Calculated properties

r2SCAN+rVV10 predicts that Ba₂ZnS₃ [Pnma] (calculated at 300 K) has a cubic force at classical thermal amplitudes (% of harmonic) of 20, a four-phonon scattering as a percentage of all scattering of heat-carrying phonons of 5 and a tunnelling contribution as a percentage of thermal conductivity of 8.
r2SCAN gives marcasite FeTe2 [Pnnm] (at 600 K) a cubic force at classical thermal amplitudes (% of harmonic) of 17, a four-phonon scattering as a percentage of all scattering of heat-carrying phonons of 6 and a tunnelling contribution as a percentage of thermal conductivity of 1.
r2SCAN gives InSe₂O₅F [C222₁] (calculated at 300 K) a cubic force at classical thermal amplitudes (% of harmonic) of 16, a four-phonon scattering as a percentage of all scattering of heat-carrying phonons of 15 and a tunnelling contribution as a percentage of thermal conductivity of 23.
r2SCAN predicts that monoclinic GaAlO₃ [C2/m] (calculated at 600 K) has a cubic force at classical thermal amplitudes (% of harmonic) of 18, a four-phonon scattering as a percentage of all scattering of heat-carrying phonons of 7 and a tunnelling contribution as a percentage of thermal conductivity of 5.
r2SCAN predicts that BiPtScO6 [P42nm] (at 300 K) has a cubic force at classical thermal amplitudes (% of harmonic) of 14, a four-phonon scattering as a percentage of all scattering of heat-carrying phonons of 7 and a tunnelling contribution as a percentage of thermal conductivity of 2.
r2SCAN gives Zn₂ZrF₈ [C2/m] (calculated at 300 K) a cubic force at classical thermal amplitudes (% of harmonic) of 21, a four-phonon scattering as a percentage of all scattering of heat-carrying phonons of 19 and a tunnelling contribution as a percentage of thermal conductivity of 24.
r2SCAN gives ordered Ga₀.₅Al₀.₅N [Pmc2₁] (calculated at 600 K) a cubic force at classical thermal amplitudes (% of harmonic) of 18, a four-phonon scattering as a percentage of all scattering of heat-carrying phonons of 5 and a tunnelling contribution as a percentage of thermal conductivity of 0.00.
r2SCAN+rVV10 gives Zr₂TiS₆ [C2/m] (calculated at 300 K) a cubic force at classical thermal amplitudes (% of harmonic) of 18, a four-phonon scattering as a percentage of all scattering of heat-carrying phonons of 16 and a tunnelling contribution as a percentage of thermal conductivity of 7.
r2SCAN gives NiCr₂Se₄ [C2/m] (calculated at 300 K) a cubic force at classical thermal amplitudes (% of harmonic) of 18, a four-phonon scattering as a percentage of all scattering of heat-carrying phonons of 8 and a tunnelling contribution as a percentage of thermal conductivity of 3.
r2SCAN predicts that Mg6PdO8 [Fm-3m] (at 600 K) has a cubic force at classical thermal amplitudes (% of harmonic) of 20, a four-phonon scattering as a percentage of all scattering of heat-carrying phonons of 9 and a tunnelling contribution as a percentage of thermal conductivity of 11.
r2SCAN predicts that Nb₅N₆ [P6₃/mcm] (calculated at 300 K) has a cubic force at classical thermal amplitudes (% of harmonic) of 12, a four-phonon scattering as a percentage of all scattering of heat-carrying phonons of 13 and a tunnelling contribution as a percentage of thermal conductivity of 2.
r2SCAN gives ZrCoAs [F-43m] (at 300 K) a cubic force at classical thermal amplitudes (% of harmonic) of 11, a four-phonon scattering as a percentage of all scattering of heat-carrying phonons of 8 and a tunnelling contribution as a percentage of thermal conductivity of 1.
r2SCAN predicts that Ba₃Si₆O₁₂N₂ [P3̄] (calculated at 300 K) has a cubic force at classical thermal amplitudes (% of harmonic) of 14, a four-phonon scattering as a percentage of all scattering of heat-carrying phonons of 6 and a tunnelling contribution as a percentage of thermal conductivity of 12.
r2SCAN gives TiRu₇O₁₆ [Immm] (calculated at 300 K) a cubic force at classical thermal amplitudes (% of harmonic) of 15 and a four-phonon scattering as a percentage of all scattering of heat-carrying phonons of 8.
r2SCAN gives BaSr2MgSi2O8 [P-3m1] (at 300 K) a cubic force at classical thermal amplitudes (% of harmonic) of 14, a four-phonon scattering as a percentage of all scattering of heat-carrying phonons of 21 and a tunnelling contribution as a percentage of thermal conductivity of 15.
r2SCAN gives Zr₃Zn₃N [Fd3̄m] (calculated at 600 K) a cubic force at classical thermal amplitudes (% of harmonic) of 21, a four-phonon scattering as a percentage of all scattering of heat-carrying phonons of 13 and a tunnelling contribution as a percentage of thermal conductivity of 13.
r2SCAN predicts that Sr₂ZnO₃ [Pnma] (calculated at 600 K) has a cubic force at classical thermal amplitudes (% of harmonic) of 29, a four-phonon scattering as a percentage of all scattering of heat-carrying phonons of 11 and a tunnelling contribution as a percentage of thermal conductivity of 23.
r2SCAN predicts that Mn₃Pt [P4̄m2] (calculated at 300 K) has a cubic force at classical thermal amplitudes (% of harmonic) of 16, a four-phonon scattering as a percentage of all scattering of heat-carrying phonons of 6 and a tunnelling contribution as a percentage of thermal conductivity of 3.
r2SCAN predicts that BaAlSi₄O₃N₅ [Cmc2₁] (calculated at 600 K) has a cubic force at classical thermal amplitudes (% of harmonic) of 17, a four-phonon scattering as a percentage of all scattering of heat-carrying phonons of 18 and a tunnelling contribution as a percentage of thermal conductivity of 40.
r2SCAN predicts that ZnGeAsP [I2₁2₁2₁] (calculated at 600 K) has a cubic force at classical thermal amplitudes (% of harmonic) of 23, a four-phonon scattering as a percentage of all scattering of heat-carrying phonons of 15 and a tunnelling contribution as a percentage of thermal conductivity of 2.
r2SCAN+rVV10 gives BaGa₂Se₄ [Cccm] (calculated at 600 K) a cubic force at classical thermal amplitudes (% of harmonic) of 27, a four-phonon scattering as a percentage of all scattering of heat-carrying phonons of 13 and a tunnelling contribution as a percentage of thermal conductivity of 10.
r2SCAN predicts that Zr₂TiO₆ [P4₂/mnm] (calculated at 300 K) has a cubic force at classical thermal amplitudes (% of harmonic) of 14, a four-phonon scattering as a percentage of all scattering of heat-carrying phonons of 18 and a tunnelling contribution as a percentage of thermal conductivity of 19.
r2SCAN+rVV10 gives La₂GeI₂ [R3̄m] (calculated at 300 K) a cubic force at classical thermal amplitudes (% of harmonic) of 21, a four-phonon scattering as a percentage of all scattering of heat-carrying phonons of 11 and a tunnelling contribution as a percentage of thermal conductivity of 2.
r2SCAN+U predicts that K₂Mn(SeO₃)₂ [R3̄m] (calculated at 300 K) has a cubic force at classical thermal amplitudes (% of harmonic) of 17, a four-phonon scattering as a percentage of all scattering of heat-carrying phonons of 36 and a tunnelling contribution as a percentage of thermal conductivity of 25.
r2SCAN+rVV10 gives BaSnS3 [Pnma] (at 300 K) a cubic force at classical thermal amplitudes (% of harmonic) of 19, a four-phonon scattering as a percentage of all scattering of heat-carrying phonons of 5 and a tunnelling contribution as a percentage of thermal conductivity of 7.
r2SCAN gives ordered Ba₀.₅Sr₁.₅Sn [Pmc2₁] (calculated at 300 K) a cubic force at classical thermal amplitudes (% of harmonic) of 19, a four-phonon scattering as a percentage of all scattering of heat-carrying phonons of 10 and a tunnelling contribution as a percentage of thermal conductivity of 15.
r2SCAN predicts that Mn₂AlCr₃Se₈ [R3̄m] (calculated at 600 K) has a cubic force at classical thermal amplitudes (% of harmonic) of 25, a four-phonon scattering as a percentage of all scattering of heat-carrying phonons of 9 and a tunnelling contribution as a percentage of thermal conductivity of 5.
r2SCAN gives MnGaCr₄S₈ [F4̄3m] (calculated at 600 K) a cubic force at classical thermal amplitudes (% of harmonic) of 26, a four-phonon scattering as a percentage of all scattering of heat-carrying phonons of 6 and a tunnelling contribution as a percentage of thermal conductivity of 6.
r2SCAN gives ordered Ba₁.₅Ca₀.₅Sn [Ibam] (calculated at 600 K) a cubic force at classical thermal amplitudes (% of harmonic) of 28, a four-phonon scattering as a percentage of all scattering of heat-carrying phonons of 16 and a tunnelling contribution as a percentage of thermal conductivity of 23.
r2SCAN predicts that Ca₂CuRh₃O₈ [Cm] (calculated at 300 K) has a cubic force at classical thermal amplitudes (% of harmonic) of 17, a four-phonon scattering as a percentage of all scattering of heat-carrying phonons of 5 and a tunnelling contribution as a percentage of thermal conductivity of 2.
r2SCAN gives La₃BS₆ [Cmc2₁] (calculated at 300 K) a cubic force at classical thermal amplitudes (% of harmonic) of 18, a four-phonon scattering as a percentage of all scattering of heat-carrying phonons of 5 and a tunnelling contribution as a percentage of thermal conductivity of 8.
r2SCAN+rVV10 predicts that Ba2LaMnSe5 [Cmc21] (at 300 K) has a cubic force at classical thermal amplitudes (% of harmonic) of 22, a four-phonon scattering as a percentage of all scattering of heat-carrying phonons of 8 and a tunnelling contribution as a percentage of thermal conductivity of 13.